DFT results

Q: What does r2SCAN+rVV10 give for Be2Cu2GeO5 (P2_1/m)?
A: The net magnetic moment is 0.00 μB per atom.

Task: estimate the r2SCAN+rVV10 result for TlNaBr4 (P2_12_12_1).
Answer: energy above competing phases 15 meV/atom